crystal & symmetry & functional & remark & highest phonon wavenumber at q = 0 (without LO–TO splitting) [cm⁻¹] \\
\hline
trigonal MoSeTe$_{3}$Zr & P3m1, trigonal & rVV10 & without LO-TO splitting & 252 \\